Simulation summary

formula; symmetry; system; method; calculated direct gap E_g,dir [eV]
ordered Mg0.4Cd0.2Zn0.4O; R-3m, #166; -; r2SCAN; 2.102
LaAg2InO4; P-3m1, #164; -; DSH; 3.619
ZnCN2 (zinc cyanamide); R-3m, #166; biaxially strained by -2.4% in the (11-20) plane; HSE06; 4.719
HRhO2; Pmn21; -; HSE06+D3(BJ); 2.626